## Sc5GeS4 (I4/m)
r2SCAN results
cell volume per atom: 18.4 Å^3/atom

## Zn3MnS4 (P3m1)
r2SCAN+rVV10 results
maximum local magnetic moment: 4.08 μ_B
magnetisation μ0M: 0.00 T
E(lowest non-FM order) − E(FM): -145 meV per magnetic atom

## BaSn3S4 (P21/m)
r2SCAN+rVV10 results
magnetization M: 0.00 μB per atom

## K3PtH5 (P4/mbm)
r2SCAN results
first-step weight loss due to H2 release: 0.32 %